[r2SCAN on HSE06 geometries] 4H-CSi in P63mc, #186, (Al_Si + Be_Si) complex, 4H polytype, charge 0, spin 1/2, on the hexagonal site of Si and the quasi-cubic site of Si, about Cs symmetry, nucleus: Be with 2 C at 1.74 to 1.80 Å, part of the defect, 2.08 Å from the atom with the most spin (remark: the ground state is unsure; may be spin-contaminated): ⁹Be Fermi contact parameter = 7.29 MHz, dipolar hyperfine coupling constant T of ⁹Be (A∥ = a_iso + 2T) = 1.11 MHz, C_Q(⁹Be) = -1.43 MHz, Voronoi spin population of the atom = 0.067 electrons
[r2SCAN on HSE06 geometries] wurtzite AlN in P63mc, #186, (Be_Al + Be_Al) complex, charge -1, spin 1/2, about Cs symmetry, nucleus: Be with 4 N at 1.77 to 1.84 Å, part of the defect, 1.77 Å from the atom with the most spin: ⁹Be Fermi contact parameter = 4.83 MHz, dipolar hyperfine coupling constant T of ⁹Be (A∥ = a_iso + 2T) = -0.96 MHz, C_Q(⁹Be) = 0.25 MHz, Voronoi spin population of the atom = -0.008 electrons
[HSE] C in Fd-3m, Be on C's site next to Mg on C's site, charge 0, spin 1, about C3v symmetry, nucleus: Be with 6 C at 1.63 to 1.89 Å and 1 Mg at 1.90 Å, part of the defect, 3.47 Å from the atom with the most spin: ⁹Be Fermi contact parameter = 0.59 MHz, dipolar hyperfine coupling constant T of ⁹Be (A∥ = a_iso + 2T) = -0.12 MHz, C_Q(⁹Be) = 1.91 MHz, electric field gradient asymmetry parameter = 0.00, Voronoi spin population of the atom = 0.004 electrons, local s-channel spin population (PAW-sphere projection) = -0.001 electrons